DFT results

HF₂⁻-mediated Si–Si scission of Si(GeH₃)₂(OH)-SiH₃ (a cluster representing SiGe) in aqueous medium, microsolvated by 3 extra waters, 1 mol/L etchant, associative route; ωB97M-V/SMD//B3LYP-D4 (remark: this method missed its lab check); activation free energy at 25 °C (largest rise from the reactants or any earlier minimum): 74.6 kJ/mol; common logarithm of the transition-state theory (TST) rate per bond per second in 1 molar etchant at 25 °C: -0.3; log10 of the bimolecular Eyring rate constant per bond (L mol⁻¹ s⁻¹, 25 °C, dilute limit): -0.3
acidic hydrolysis of the SiC or SiCO cluster model Si(OH)₂F-CH₂SiH₃ at its Si–C bond by H₃O⁺ in the aqueous phase, with 3 extra water molecules treated explicitly, 1 mol L⁻¹ etchant, direct pathway involving no adduct; r2SCAN-D4/SMD//B3LYP-D4 (remark: this method missed its lab check; probably too high, as the hydronium must stay beside the bond); activation free energy at 25 °C (largest rise from the reactants or any earlier minimum): 160.5 kJ/mol; common logarithm of the transition-state theory (TST) rate per bond per second in 1 molar etchant at 25 °C: -15.3